- GdCuGe (P63/mmc): PET-OMat-S (machine-learned potential) average volume per atom 20 Å^3/atom
- V2AlC (vanadium aluminium carbide) (R3m), (11-20) surface plane, 5.8 Å slab: HSE06 hybrid DFT calculated energy band gap 0.0 eV; vs expt.: bulk V2AlC (MAX phase): band gap 0 eV (metallic, no gap)